First-principles data

YB6 (space group Pm-3m) by r2SCAN -> mean Bader charge (Y) 1.93 e, mean Bader charge (B) -0.32 e